Q: What does DFT (LDA) give for Mg<sub>2</sub>Ge<sub>5</sub>ZnO<sub>8</sub> (space group P4mm)?
A: The volume per atom is 13 Å^3/atom.

Task: estimate the rev-vdW-DF2 result for C6N4 (space group P21/c) (+0.8% biaxial strain in the (010) plane).
Answer: volume per atom 15 Å^3/atom

Q: What does DFT (r2SCAN) give for Ag<sub>2</sub>LiSbSe<sub>4</sub> (space group I-4)?
A: The volume per atom is 27 Å^3/atom.

Task: estimate the DFT-PBEsol result for CrTi5MoN7 (space group R3m).
Answer: volume per atom 9 Å^3/atom

Q: What does MACE-MPA-0 (machine-learned potential) give for Al<sub>2</sub>AuPd<sub>6</sub> (space group Fmmm)?
A: The volume per atom is 15 Å^3/atom.

Q: What does DFT-PBEsol give for MnCd<sub>2</sub>O<sub>3</sub> (space group P-3m1)?
A: The volume per atom is 12 Å^3/atom.

Task: estimate the hybrid DFT (HSE06) result for Bi<sub>2</sub>PdCs<sub>2</sub> (space group Cmcm).
Answer: volume per atom 42 Å^3/atom

Q: What does DFT-PBEsol give for MgZrIrCo (space group F-43m)?
A: The volume per atom is 15 Å^3/atom.

Q: What does HSE06+D3 give for C<sub>2</sub>N<sub>4</sub>O<sub>4</sub>Te<sub>3</sub> (space group C2/c) (uniaxially strained by +2.4% along [010])?
A: The volume per atom is 19 Å^3/atom.

Task: estimate the SCAN+rVV10 result for InPd (space group C2/m).
Answer: volume per atom 18 Å^3/atom

Q: What does PET-OMat-S (machine-learned potential) give for GaAlCo<sub>4</sub>Nb<sub>2</sub> (space group I-4m2)?
A: The volume per atom is 13 Å^3/atom.

Task: estimate the hybrid DFT (HSE06) result for GaCr<sub>2</sub>C MAX phase (space group P6<sub>3</sub>/mmc).
Answer: volume per atom 11 Å^3/atom